Compound & Symmetry & System & Method & Substitutional energy [eV] \\
\hline
orthorhombic O$_{2}$Pb & Pnma, no. 62 & Br-on-O substitution (4-fold site), on 1 of 16 sublattice sites & DFT-r2SCAN & 2.07 \\